Calculated properties

Q: What does DFT (r2SCAN) give for Ti$_6$AlP$_2$ (space group P-62m, hexagonal)?
A: The lightness (L*) is 76, the a* value is 12, the b* value is 1 and the CIE 1976 a,b chroma is 12.

Task: estimate the r2SCAN+rVV10 shifted to the HSE06 gap result for NaAg2PSe4 (space group I-42m).
Answer: n$_∞$ 2.57, electronic contribution to the dielectric constant 6.62, index of refraction at 589 nm 2.87, double refraction at long wavelengths 0.203, 589 nm birefringence 0.233 and energy at which direct absorption first reaches 1 per micrometre 2.43 eV

Task: estimate the r2SCAN+rVV10 result for ordered AlSb$_{0.5}$P$_{0.5}$ (space group I-42d, tetragonal).
Answer: Sb NQCC (absolute value) 21.4 MHz, highest-frequency Sb NQR line 6.42 MHz, P-site V$_{zz}$ 0.65 ×10²¹ V/m² and EFG asymmetry (P) 0.00

Q: What does DFT (r2SCAN) give for Ba$_2$RhZn$_6$ (space group P-3m1, trigonal)?
A: The ε$_2$^inter(3 eV) is 7.4 and the ε$_2$^inter(5 eV) is 4.4.